| Compound | System | Functional | Remark | Result |
|---|---|---|---|---|
| bilayer of a-Al2O3 on top of a-InGaZnO4 | Sn on Ga's site with added F (charge 0; 2.8 Å into the amorphous InGaZnO4 from the interface; nearest its centre are O at 1.5 Å, Ga at 1.7 Å and O at 1.8 Å) in a stack | PBEsol on HSE06 geometries | atoms' shifts narrowly missed their lab check; one small model of the interface; includes a wider rearrangement of the stack | initial-state O 1s binding-energy shift caused by the defect (one atom 1.5 Å from the defect's centre) 0.06 eV; initial-state Ga 2p binding-energy shift caused by the defect (one atom 1.7 Å from the defect's centre) 0.19 eV; initial-state O 1s binding-energy shift caused by the defect (one atom 1.8 Å from the defect's centre) 0.76 eV; initial-state O 1s binding-energy shift caused by the defect (one atom 2.4 Å from the defect's centre) -0.93 eV; initial-state O 1s binding-energy shift caused by the defect (one atom 2.9 Å from the defect's centre) -0.59 eV; initial-state Zn 2p binding-energy shift caused by the defect (one atom 2.9 Å from the defect's centre) -0.45 eV |
| m-HfO2(001)/a-SiO2 heterostructure | interstitial H (charge +1; 0.5 Å into the amorphous SiO2 from the interface; nearest its centre are H at 0.0 Å, O at 1.0 Å and O at 2.2 Å) in a stack | PBEsol on HSE06 geometries | atoms' shifts narrowly missed their lab check; one small model of the interface | initial-state O 1s binding-energy shift caused by the defect (one atom 2.8 Å from the defect's centre) 0.34 eV; initial-state Si 2p binding-energy shift caused by the defect (one atom 2.9 Å from the defect's centre) 0.39 eV; initial-state Hf 4f binding-energy shift caused by the defect (one atom 2.9 Å from the defect's centre) 0.63 eV; initial-state O 1s binding-energy shift caused by the defect (one atom 3.1 Å from the defect's centre) 0.40 eV; initial-state Si 2p binding-energy shift caused by the defect (mean over 2 atoms 3.1 Å from the defect's centre) 0.42 eV; initial-state O 1s binding-energy shift caused by the defect (mean over 2 atoms 3.2 Å from the defect's centre) 0.34 eV |